Calculated properties

Task: estimate the r²SCAN result for a freestanding sheet of GaSe.
Answer: lowest optical phonon at the zone centre (negative if imaginary) 57.54 cm⁻¹

Q: What does PET-OMat-S (machine-learned potential) give for HfSiO4 (I41/amd) (+3.38% shear strain between [100] and [001])?
A: The lowest optical phonon at the zone centre (negative if imaginary) is 141.8 cm⁻¹.

Q: What does PET-OMat-S (machine-learned potential) give for Hg$_{2}$SeTe (No. 156)?
A: The lowest optical phonon at the zone centre (negative if imaginary) is 21.33 cm⁻¹.

Q: What does PET-OMat-S (machine-learned potential) give for a freestanding sheet of WTaS$_{4}$ (+3.6% biaxial strain in its plane)?
A: The lowest optical phonon at the zone centre (negative if imaginary) is 107.9 cm⁻¹.

Q: What does MACE-MPA-0 (machine-learned potential) give for orthorhombic Nb2WCN2 (Immm)?
A: The lowest optical phonon at the zone centre (negative if imaginary) is -65.79 cm⁻¹.

Q: What does GGA-PBEsol give for TlAlPAs (Pmn21)?
A: The lowest optical phonon at the zone centre (negative if imaginary) is 17.90 cm⁻¹.

Q: What does GGA-PBE give for In$_{2}$O$_{3}$ (No. 164)?
A: The lowest optical phonon at the zone centre (negative if imaginary) is 89.28 cm⁻¹.

Task: estimate the MACE-MPA-0+D3(BJ) (machine-learned potential) result for PbGeCO (No. 156).
Answer: lowest optical phonon at the zone centre (negative if imaginary) 54.41 cm⁻¹

Task: estimate the MACE-MPA-0 (machine-learned potential) result for Hf$_{2}$ZrC$_{2}$N (No. 156).
Answer: lowest optical phonon at the zone centre (negative if imaginary) 100.8 cm⁻¹

Task: estimate the GGA-PBE result for FeCo$_{2}$Si (No. 225).
Answer: lowest optical phonon at the zone centre (negative if imaginary) 232.7 cm⁻¹

Task: estimate the LDA result for Cu2SeCl2 (Pmmm).
Answer: lowest optical phonon at the zone centre (negative if imaginary) 14.16 cm⁻¹

Task: estimate the GFN1-xTB (tight binding) result for GeSi$_{2}$ (No. 119) (+1% uniaxial strain along [001]).
Answer: lowest optical phonon at the zone centre (negative if imaginary) 82.31 cm⁻¹

Q: What does PET-OMat-S (machine-learned potential) give for MoZrNb$_{2}$O$_{8}$ (No. 25)?
A: The lowest optical phonon at the zone centre (negative if imaginary) is 83.01 cm⁻¹.

Q: What does MACE-MPA-0 (machine-learned potential) give for θ-CuGa2 (P4/mmm)?
A: The lowest optical phonon at the zone centre (negative if imaginary) is 71.95 cm⁻¹.

Q: What does GGA-PBEsol give for PbSnS2 (R-3m)?
A: The lowest optical phonon at the zone centre (negative if imaginary) is 46.88 cm⁻¹.

Task: estimate the r²SCAN result for FeMgCaH$_{6}$ (No. 216).
Answer: lowest optical phonon at the zone centre (negative if imaginary) 163.0 cm⁻¹